First-principles data

We ran transition-state theory on rev-vdW-DF2//r²SCAN+rVV10 on the reaction HfCp2Cl2 → C10H9Cl2Hf* + H* (by C-H scission; HfCp2Cl2 = dichlorobis(cyclopentadienyl)hafnium) at a full inhibitor layer of acetylacetone (enol) (bound by Hacac → C5H7O2* + ½ H2; 2.7 per nm²) on clean W(110) surface (1.48 nm² supercell, gas pressure 10 Pa) (remark: not checked against measurements; with estimated vibrations) and found that its base-10 logarithm of the unimolecular rate constant from the adsorbed state in s⁻¹ at 250 °C is -14.2.
We ran transition-state theory on rev-vdW-DF2//r²SCAN+rVV10 on the reaction O-[C2H6ClSi]* + MoCl5 → O-MoCl4* + [C2H6ClSi]Cl at a full inhibitor layer of dichlorodimethylsilane (bound by SiMe2Cl2 + H* → SiC2H6Cl* + HCl; 3.6 per nm²), less one molecule per cell, on amorphous Al2O3 film surface with an areal OH density of 7.2/nm² (1.11 nm² supercell, gas pressure 10 Pa) (remark: not checked against measurements; an unconfirmed saddle; one patch of a glass that a learned potential made; the slab has a lower form; with estimated vibrations) and found that its base-10 logarithm of the unimolecular rate constant from the adsorbed state in s⁻¹ at 400 °C is 0.2.